Calculations on the (001) surface of Ba3Er2Cu2PtO10 (C2/m) (ending in half a plane of O over Cu, ErO2, Ba, ErO2, Cu, 2 O and O, from the bulk band edges) with r2SCAN (remark: 4f levels left out) yield a VBM depth below vacuum of 5.28 eV. Calculations on a vacant Hf site in tetragonal MgHfMoO₆ (P4₂nm) (in the growth that favours it most) with r2SCAN with HSE06 band edges (remark: further charges may be stable) yield a midgap formation energy of 2.92 eV. With r2SCAN+rVV10, we obtain for monoclinic C₁₄H₁₀Cl₄Fe₂N₈ (P2₁/c) an exfoliation energy (E_exf) of 17.3 meV/Å², a layer exfoliation energy (ΔE_exf) of 13 meV per atom, a monolayer ionization potential of 3.48 eV and a depth of the monolayer conduction band minimum below the vacuum level of 2.53 eV. With r2SCAN, we obtain for CrMnAs (P4/nmm) a nearest-neighbour Mn–As distance of 2.53 Å and a nearest-neighbour Cr–As distance of 2.59 Å. Calculations on a vacant O site in monoclinic CaTe₂O₅ (P2₁/c) (site 4e at 0.48 0.61 0.09) with HSE06 (remark: further charges may be stable) yield a (2+/0) CTL above the VBM of 2.36 eV and a (2+/0) CTL below the CBM of 2.35 eV. With r2SCAN+rVV10 with HSE06 band edges, we obtain for a native Te interstitial in cubic MgCd₃Te₄ (P4̄3m) an emission linewidth at 300 K for electron capture by the +1 charge state of 0.25 eV. Calculations on a vacant Ag site in tetragonal Ag₂BeSnSe₄ (I4̄) (site 2a at 0 0 0, in the growth that favours it most) with r2SCAN+rVV10 with HSE06 band edges yield a defect formation energy at the valence band maximum (q = 0) of 0.91 eV and a defect formation energy at the valence band maximum (q = -1) of 0.97 eV. Calculations on the (1 1 1) orthorhombic Mg₅In₃ surface (Fmmm) (Mg-terminated, with In, Mg and In beneath) with r2SCAN yield a work function Φ of 3.61 eV. With HSE06, we obtain for the complex formed by O-site S and O-site N in beta-gallium oxide (C2/m) (remark: N_O–S_O(+5) may not be converged; the host may rearrange around N_O–S_O(+5)) a spin magnetic moment in the +5 charge state of 0 Bohr magnetons. Calculations on monoclinic MgZn₃O₄ (Cm) with r2SCAN yield an energy above the hull (EAH) of 25 meV per atom, an atomisation energy per atom of 4.13 eV per atom and a ρ of 5.00 g/cc. With r2SCAN with HSE06 band edges, we obtain for N-site Si in monoclinic calcium thiocyanate (C2/c) a number of unpaired electrons (q = +3) of 0.00, a number of unpaired electrons (q = +2) of 1, a number of unpaired electrons (q = +1) of 0.00, a number of unpaired electrons (q = 0) of 1 and a number of unpaired electrons (q = -1) of 0.00. Calculations on the (0001) hexagonal Ba₂Sr₃InAl₅ surface (P6̄m2) (SrIn-terminated, with Ba beneath) with r2SCAN yield a work function Φ of 2.94 eV.